Computed values

formula  symmetry  case  theory  remark  result
monoclinic CuH6N2Br  C2/c, #15  Pb_{Cu} center, 1 out of 4  r²SCAN+D3(BJ)  -  substitution energy 0.59 eV
PbRuTeO6  P312  (11-20) surface, 10.5 Å film  HSE03  -  E_vac − E_CBM 5.33 eV
orthorhombic cobalt phosphosulfide(010) slab  Pmn21, #31  film thickness 13.1 Å  mBEEF  doubtful: it includes the strain energy of another functional's geometry  γ_surf 1.49 J m⁻²
Mo6Ag  Fmmm  -  optPBE-vdW  -  electronic density of states near the Fermi level (within about 0.2 eV) 0.640 states/eV per atom
ScInW2O8  P-3m1  -  N12  doubtful: it includes the strain energy of another functional's geometry  E_f -2.24 eV/atom
monoclinic Zr3Co2Ga4(010) slab  C2/m, #12  film thickness 8.1 Å  HSE06  -  work function φ 4.15 eV
orthorhombic pentaniobium trisilicide  Fmmm, #69  Li_{Si} center (site 2 of 3), 1 out of 12  HISS  -  electronic density of states near the Fermi level (within about 0.4 eV) 0.236 states/eV per atom
B1 uranium arsenide  -  V_{U}× center, 32-atom supercell  GGA-PBEsol  -  average outward displacement of the defect's nearest neighbors -0.054 angstrom; maximum change in position of a host atom 0.054 angstrom